Calculated properties

Q: What does PBEsol+SOC give for CrCoB(110) surface [Fmmm] (film thickness 3.5 Å) (remark: doubtful: it includes the strain energy of another functional's geometry)?
A: The E_surf is 3.4 J/m².

Q: What does r2SCAN+rVV10 give for the (100) surface of AgGaO2 [Pna21] (5.5 Å film) (remark: doubtful: it includes the strain energy of another functional's geometry)?
A: The E_surf is 1.1 J/m².

Q: What does rVV10 give for ZrICl [C2/m]?
A: The heat of formation is -1.5 eV/atom.

Task: estimate the r2SCAN+SOC result for a Pb-for-Bi substitution (8-fold site) in CaRhBi2 [P4/nmm] (1-in-16 replacement).
Answer: average DOS within approximately ±0.4 eV of the Fermi level 0.621 states/eV per atom

Q: What does r2SCAN give for a neutral Te-site vacancy (site 2 of 4) in Ba2GeTe5 [Cm] (32-atom supercell, referenced to the pure elements) (remark: doubtful: it includes the strain energy of another functional's geometry)?
A: The E_f is 0.1 eV.

Q: What does HSE06 give for barium zinc oxide (BaZnO2) [Cmcm]?
A: The theoretical maximum bandgap in the neighbourhood of the Fermi energy is 3.872 eV and the theoretical HOMO-LUMO energy gap ΔEHL is 3.872 eV.

Q: What does optB86b-vdW give for FeCo2Si2 [Pmma] (remark: doubtful: it includes the strain energy of another functional's geometry)?
A: The heat of formation is -0.4 eV/atom.

Q: What does PBEsol give for Pb substituting for Pd in PdAl2 [Fm-3m] (1 in 16)?
A: The ΔE_sub is 2.6 eV.